Simulation summary

Calculations on Nb2Mo3S7Se3 in Cm with GFN1-xTB (tight binding) (remark: doubtful: it relaxed to a cell whose proportions differ from the given one's by over 8%) yield a density of states within about 0.4 eV of the Fermi level of 0.568 states/eV per atom.